r²SCAN on HSE06 geometries run on monoclinic ZrO₂ (P2₁/c), F–F complex (F_O–F_O), charge +1, spin 1/2, on the O site with 3 Zr at a mean 2.09 Å and the O site with 3 Zr at a mean 2.09 Å, about C1 symmetry, nucleus: Zr with 5 O at 2.11 to 2.20 Å and 2 F at 2.21 Å, with the most spin (remark: hardly checked against measurements for such a metal; much of the isotropic part may be the PAW potential's error; the isotropic part is numerically unsure by about 3 MHz; the orbital term is left out, and may be large; the isotropic part lacks core polarization; in a test radical the isotropic part was over 25% off the all-electron value) finished: isotropic component of the ⁹¹Zr hyperfine tensor = 73.3 MHz